Computed values

TbTaO4 (C2/c), Tb vacancy
functional: r2SCAN with HSE06 band edges
photoluminescence linewidth at room temperature for recombination of a conduction-band electron with the defect in charge state -2: 0.68 eV

BaCuScS3 (barium copper scandium sulfide) (Cmcm, #63), V_S defect, Wyckoff site 8f, x = 0, y = 0.37, z = 0.55
functional: r2SCAN with HSE06 band edges
remark: further charges may be stable
photoluminescence linewidth at room temperature for recombination of a valence-band hole with the defect in charge state +1: 0.43 eV